Simulation summary

Q: What does PBEsol on HSE06 bands with spin–orbit coupling give for alpha-silver aluminate?
A: The isotropic average of the electron mobility at T = 300 K is 103.3 cm² V⁻¹ s⁻¹, the mobility of electrons within the basal plane at T = 300 K is 61.69 cm² V⁻¹ s⁻¹, the c-axis component of the electron mobility tensor at 300 K is 186.6 cm² V⁻¹ s⁻¹, the μ_n (∥ strain plane, avg., 300 K) is 124.1 cm² V⁻¹ s⁻¹ and the out-of-plane component of the electron mobility μ_n under in-plane strain (300 K) is 61.69 cm² V⁻¹ s⁻¹.

Task: estimate the r²SCAN result for RuAu intermetallic (P4/nmm) (remark: without LO-TO splitting).
Answer: ω_max(Γ) 262 cm-1

Q: What does r2SCAN+SOC give for BaCaAg4Sn4 (Cmmm)?
A: The atomic volume is 26 Å³ per atom.

Task: estimate the LAK result for Cs2KIrBr6 (cesium potassium iridium bromide) (Fm-3m).
Answer: atomic volume 35 Å³ per atom